First-principles data

compound  space group  method  remark  energy of mixing from BiAlO3 and LaAlO3 in the R3c structure [meV/atom]
LaBiAl2O6  R3  DFT (r2SCAN)  doubtful: it includes the strain energy of another functional's geometry  5.994